Simulation summary

B4PAsSb2 (R3m, #160), uniaxially strained by +1% along [11-20]
functional: DFT (PBEsol)
volume: 15 Å³ per atom

YCsS2 (R-3m, #166)
functional: DFT (PBEsol)
lowest optical phonon at the zone centre (negative if imaginary): 63.38 cm⁻¹
mean electronic relative permittivity: 5.226
long-wavelength refractive index (mean over directions): 2.286
birefringence (extraordinary less ordinary index): -0.151

Pb3AuBa (I4mm, #107), at the lattice parameters of BaAuIn3
functional: DFT (r2SCAN)
mean distance to the nearest neighbour: 2.928 Å
mean distance from the Pb site to its first shell of neighbours: 2.947 Å

Ta3In (P4/mmm)
functional: DFT (PBEsol)
volume: 18 Å³ per atom

ordered In0.6Al0.4As0.2Sb0.8 (R3m, #160)
functional: DFT (r2SCAN)
lowest optical phonon at the zone centre (negative if imaginary): 28.93 cm⁻¹

NbMo7 (I4/mmm)
functional: PET-OMat-S (machine-learned potential)
formation energy: 0.0 eV per atom

Li2CrInO4 (C2/m)
functional: DFT (PBEsol)
magnetic moment: 0.0 μB per atom

ordered Mg2Ta0.5Nb0.5N3 (Cm, #8), at 10 gigapascals
functional: DFT (PBEsol)
lowest optical phonon at the zone centre (negative if imaginary): 144.5 cm⁻¹
mean electronic relative permittivity: 6.548
long-wavelength refractive index (mean over directions): 2.559